Y3C4 [P4/mnc], at 600 K
functional: DFT-r2SCAN
median mean free path of heat carriers: 16 nm
median velocity of the phonons responsible for heat conduction: 3.4 km s⁻¹
median relaxation time τ of the heat carriers: 4.6 ps

In2 Ir3 Ti2 [#166]
functional: DFT-r2SCAN
Tc assuming an effective Coulomb repulsion μ* of 0.10: 0.00 K
Tc assuming an effective Coulomb repulsion μ* of 0.16: 0.00 K

ZnC4N2H4I2 [P21/m]
functional: r²SCAN and r²SCAN+rVV10
highest longitudinal-optic (LO) polar mode frequency: 3184 cm^-1

P2 Se6 Sn2 [#7]
functional: r²SCAN and r²SCAN+rVV10
ε(0): 29